Simulation summary

BiSbTe3 (space group #10), Hf-for-Bi substitution (Hf_Bi), an ordered alloy
functional: r2SCAN+rVV10
Q_Bader(Hf), q = +1: 1.83 e